Calculated properties

With DD-RSH-CAM, we obtain for a substitutional N impurity at the Se site (NSe) in B1 lead selenide a N–Pb nearest-neighbour bond length for charge -1 of 2.29 Å and a N displacement from the ideal lattice site, charge state -1 of 0.45 Å.